Computed values

Q: What does DD-RSH-CAM give for interstitial Cu in BN (space group F-43m)?
A: The closest copper–nitrogen distance, charge state +2 is 1.71 Å, the closest copper–nitrogen distance, charge state +1 is 1.76 Å and the closest copper–boron distance, charge state -1 is 1.71 Å.

Task: estimate the DFT-HSE06 result for Cu on Ga's site in wurtzite GaN (space group P63mc).
Answer: closest copper–nitrogen distance, charge state +1 1.96 Å, Cu off-site displacement, q = +1 0.01 Å, closest copper–nitrogen distance, charge state 0 1.96 Å, Cu off-site displacement, q = 0 0.06 Å, closest copper–nitrogen distance, charge state -1 1.96 Å and Cu off-site displacement, q = -1 0.02 Å

Task: estimate the DFT-HSE06 result for Cu$_\text{i}$ in Ta$_3$N$_5$ (space group Cmcm).
Answer: closest copper–nitrogen distance, charge state +3 1.90 Å, closest copper–nitrogen distance, charge state +2 1.91 Å and closest copper–nitrogen distance, charge state +1 1.95 Å

Q: What does DFT-HSE06 give for Cu$_\text{i}$ in YAl$_3$N$_4$ (space group Cm) (ordered phase of the alloy) (remark: this charge state isn't settled)?
A: The closest copper–nitrogen distance, charge state +1 is 1.83 Å and the closest copper–nitrogen distance, charge state -1 is 2.17 Å.